Calculated properties

CaLiAs (I4/mmm) by HSE06 -> C44 12.00 GPa, Poisson's ratio (Voigt–Reuss–Hill average) 0.262, longitudinal wave speed cL in a polycrystal 5.007 km/s, polycrystalline shear wave velocity 2.846 km/s, Debye characteristic temperature from elastic data 336.6 K
CuAlI4 (I-4) by PET-OMat-S+D3(BJ) (machine-learned potential) -> C44 15.64 GPa, Poisson's ratio (Voigt–Reuss–Hill average) 0.239, longitudinal wave speed cL in a polycrystal 2.394 km/s, polycrystalline shear wave velocity 1.403 km/s, Debye characteristic temperature from elastic data 142.1 K
CaMgAu2Ga (I-4m2) by MACE-MPA-0 (machine-learned potential) -> C44 20.74 GPa, Poisson's ratio (Voigt–Reuss–Hill average) 0.404
Er2ScInO (P4/mmm) by SevenNet-l3i5 (machine-learned potential) -> C44 45.97 GPa, Poisson's ratio (Voigt–Reuss–Hill average) 0.340, longitudinal wave speed cL in a polycrystal 4.347 km/s, polycrystalline shear wave velocity 2.142 km/s, Debye characteristic temperature from elastic data 262.6 K
SrAl2SnO6 (R-3) by MACE-MPA-0+D3(BJ) (machine-learned potential) -> C44 30.04 GPa, maximum zone-centre phonon frequency ω_max of the modelled cell 614.7 1/cm, Poisson's ratio (Voigt–Reuss–Hill average) 0.289, longitudinal wave speed cL in a polycrystal 6.605 km/s, polycrystalline shear wave velocity 3.597 km/s, Debye characteristic temperature from elastic data 501.3 K
Hg3ZnTe4 (I-42m) by GAM -> C44 18.23 GPa, Poisson's ratio (Voigt–Reuss–Hill average) 0.295, longitudinal wave speed cL in a polycrystal 2.636 km/s, polycrystalline shear wave velocity 1.422 km/s, Debye characteristic temperature from elastic data 141.4 K
Au3VTe4 (P-43m) by PBEsol -> C44 13.61 GPa, Poisson's ratio (Voigt–Reuss–Hill average) 0.288, longitudinal wave speed cL in a polycrystal 2.406 km/s, polycrystalline shear wave velocity 1.312 km/s, Debye characteristic temperature from elastic data 141.3 K
Zr2MoB6 (P6/mmm) by SevenNet-0 (machine-learned potential) -> C44 94.91 GPa, Poisson's ratio (Voigt–Reuss–Hill average) 0.328, longitudinal wave speed cL in a polycrystal 7.690 km/s, polycrystalline shear wave velocity 3.891 km/s, Debye characteristic temperature from elastic data 606.6 K
LiSnAs (R-3m) by LDA -> C44 38.36 GPa, Poisson's ratio (Voigt–Reuss–Hill average) 0.230, longitudinal wave speed cL in a polycrystal 4.104 km/s, polycrystalline shear wave velocity 2.430 km/s, Debye characteristic temperature from elastic data 288.6 K
CaPdCuGa2 (I-4m2) by PET-OMat-S (machine-learned potential) -> C44 7.10 GPa, Poisson's ratio (Voigt–Reuss–Hill average) 0.442, longitudinal wave speed cL in a polycrystal 3.640 km/s, polycrystalline shear wave velocity 1.178 km/s, Debye characteristic temperature from elastic data 149.4 K
TiNbRuAl5 (P4/mmm) by PET-OMat-S (machine-learned potential) -> C44 67.39 GPa, Poisson's ratio (Voigt–Reuss–Hill average) 0.279, longitudinal wave speed cL in a polycrystal 6.406 km/s, polycrystalline shear wave velocity 3.547 km/s, Debye characteristic temperature from elastic data 471.2 K
In4GaPSb4 (R3m) by PET-MAD-S 1.6 (machine-learned potential) -> C44 20.51 GPa, Poisson's ratio (Voigt–Reuss–Hill average) 0.290, HV (empirical estimate) 3.438 GPa, longitudinal wave speed cL in a polycrystal 3.754 km/s, polycrystalline shear wave velocity 2.041 km/s, Debye characteristic temperature from elastic data 213.9 K
InGa3N3As (P3m1) by PET-OMat-S (machine-learned potential) -> C44 50.16 GPa, Poisson's ratio (Voigt–Reuss–Hill average) 0.289, HV (empirical estimate) 7.938 GPa, longitudinal wave speed cL in a polycrystal 5.467 km/s, polycrystalline shear wave velocity 2.977 km/s, Debye characteristic temperature from elastic data 397.1 K
AgLiCdSiS4 (I-4) by MACE-MPA-0 (machine-learned potential) -> C44 21.50 GPa, Poisson's ratio (Voigt–Reuss–Hill average) 0.328, longitudinal wave speed cL in a polycrystal 4.331 km/s, polycrystalline shear wave velocity 2.192 km/s, Debye characteristic temperature from elastic data 261.1 K
Cu2Ga2Sn (P-3m1) by PET-OMat-S (machine-learned potential) -> C44 12.01 GPa, Poisson's ratio (Voigt–Reuss–Hill average) 0.425, longitudinal wave speed cL in a polycrystal 3.395 km/s, polycrystalline shear wave velocity 1.229 km/s, Debye characteristic temperature from elastic data 158.0 K
MgCrTeO6 (P312) by SevenNet-l3i5 (machine-learned potential) -> C44 26.16 GPa, Poisson's ratio (Voigt–Reuss–Hill average) 0.365, longitudinal wave speed cL in a polycrystal 5.460 km/s, polycrystalline shear wave velocity 2.518 km/s, Debye characteristic temperature from elastic data 375.6 K